Relaxed structures from a DFT study of Co(tmeda)Cl2 adsorbed on Co/Si-terminated CoSi(100) precovered with 6.4 Cl per nm²

They can include metastable forms and reference structures, such as a clean host or a free molecule. Learned potentials proposed many of the starting structures, and made any amorphous part.

A slab (C6Cl12Co65H16N2Si64, net moment 0.9 μB), relaxed in rev-vdW-DF2 with the first 64 atoms held:
165
Lattice="12.4992 0 0 0 12.4992 0 0 0 30" pbc="T T F"
Co 0 2.219 6
Co 6.25 2.219 6
Co 3.125 5.344 6
Co 9.374 5.344 6
Co 0 8.469 6
Co 6.25 8.469 6
Co 3.125 11.594 6
Co 9.374 11.594 6
Si 0.983 0 6.055
Si 7.232 0 6.055
Si 4.107 3.125 6.055
Si 10.357 3.125 6.055
Si 0.983 6.25 6.055
Si 7.232 6.25 6.055
Si 4.107 9.374 6.055
Si 10.357 9.374 6.055
Si 4.687 0.58 6.874
Si 10.937 0.58 6.874
Co 2.468 1.562 6.929
Co 8.718 1.562 6.929
Si 1.562 3.704 6.874
Si 7.812 3.704 6.874
Co 5.593 4.687 6.929
Co 11.842 4.687 6.929
Si 4.687 6.829 6.874
Si 10.937 6.829 6.874
Co 2.468 7.812 6.929
Co 8.718 7.812 6.929
Si 1.562 9.954 6.874
Si 7.812 9.954 6.874
Co 5.593 10.937 6.929
Co 11.842 10.937 6.929
Co 4.687 2.468 8.21
Co 10.937 2.468 8.21
Co 1.562 5.593 8.21
Co 7.812 5.593 8.21
Co 4.687 8.718 8.21
Co 10.937 8.718 8.21
Co 1.562 11.842 8.21
Co 7.812 11.842 8.21
Si 0.58 1.562 8.264
Si 6.829 1.562 8.264
Si 3.704 4.687 8.264
Si 9.954 4.687 8.264
Si 0.58 7.812 8.264
Si 6.829 7.812 8.264
Si 3.704 10.937 8.264
Si 9.954 10.937 8.264
Co 5.344 0 9.139
Co 11.594 0 9.139
Si 3.125 0.983 9.084
Si 9.374 0.983 9.084
Co 2.219 3.125 9.139
Co 8.469 3.125 9.139
Si 0 4.107 9.084
Si 6.25 4.107 9.084
Co 5.344 6.25 9.139
Co 11.594 6.25 9.139
Si 3.125 7.232 9.084
Si 9.374 7.232 9.084
Co 2.219 9.374 9.139
Co 8.469 9.374 9.139
Si 0 10.357 9.084
Si 6.25 10.357 9.084
Co 0.017 2.236 10.415
Co 6.264 2.208 10.407
Co 3.106 5.335 10.422
Co 9.397 5.341 10.406
Si 7.237 6.254 10.443
Co 0.029 8.472 10.42
Co 6.274 8.483 10.428
Co 3.136 11.589 10.446
Co 9.38 11.601 10.417
Si 7.228 0.003 10.479
Si 4.111 3.099 10.468
Si 10.364 3.139 10.466
Si 0.976 6.229 10.526
Si 4.124 9.375 10.512
Si 10.363 9.381 10.454
Si 0.985 12.482 10.504
Si 4.709 0.543 11.342
Si 10.929 0.555 11.313
Co 8.704 1.56 11.31
Si 1.589 3.694 11.313
Si 7.82 3.67 11.283
Co 5.588 4.65 11.303
Si 4.705 6.811 11.3
Si 10.925 6.796 11.309
Co 8.732 7.779 11.326
Si 1.614 9.935 11.305
Si 7.823 9.942 11.322
Co 2.49 1.512 11.355
Co 11.854 4.678 11.432
Co 2.508 7.756 11.355
Co 5.609 10.942 11.383
Co 11.845 10.937 11.371
Co 10.918 2.433 12.531
Co 7.801 5.569 12.49
Co 10.939 8.702 12.505
Co 4.754 2.459 12.568
Co 4.764 8.714 12.623
Co 7.824 11.884 12.596
Si 0.537 1.575 12.695
Si 3.71 4.639 12.696
Co 1.519 5.552 12.744
Si 0.56 7.77 12.71
Si 9.95 10.988 12.723
Co 1.545 11.81 12.673
Si 6.823 1.512 12.841
Si 9.908 4.673 12.773
Si 6.87 7.75 12.797
Si 3.75 10.88 12.856
Co 2.259 3.008 13.426
Co 5.32 6.177 13.426
Co 2.23 9.242 13.44
Co 8.65 9.293 13.376
Si 0.089 10.11 13.445
Si 3.25 0.957 13.537
Si 9.356 0.975 13.534
Co 8.441 3.056 13.484
Si 6.342 4.024 13.471
Co 11.483 6.244 13.52
Si 0.071 3.888 13.583
Si 9.329 7.088 13.627
Si 3.283 7.208 13.558
Si 6.327 10.352 13.572
Co 5.299 12.402 13.685
Co 11.521 12.457 13.666
Cl 1.752 0.005 14.905
Co 6.867 8.656 14.895
Cl 2.079 6.133 15
Cl 5.488 4.806 15.343
Cl 11.553 7.299 15.411
Cl 11.854 10.608 15.37
Cl 10.201 0.668 15.54
Cl 11.868 3.941 15.545
Cl 8.751 9.735 15.494
Cl 2.542 3.088 15.602
Cl 8.531 3.418 15.627
Cl 8.274 6.695 15.557
Cl 2.242 9.303 15.64
H 7.311 1.006 15.672
H 5.88 2.092 15.681
H 4.52 10.132 15.888
N 5.448 0.042 15.961
C 6.34 1.208 16.134
H 7.042 11.185 16.077
H 4.265 7.741 16.163
H 3.76 1.254 16.404
C 6.12 11.394 16.628
C 4.223 0.325 16.749
N 5.964 8.874 16.737
C 5.221 10.167 16.731
H 3.51 11.999 16.667
H 5.556 6.825 17.013
C 5.002 7.769 16.969
H 6.502 1.409 17.21
H 6.415 11.737 17.64
H 4.611 10.212 17.654
H 4.51 0.45 17.811
H 7.62 9.681 17.829
H 4.469 7.928 17.925
H 7.469 7.908 17.878
C 6.91 8.852 17.886
H 6.334 8.929 18.826
